orthorhombic Au₂Al (space group Pnma, #62), (001) slab, 8.9-Å-thick slab / MS-B86bl (remark: doubtful) / density of states within about 0.2 eV of the Fermi level 0.402 states/eV per atom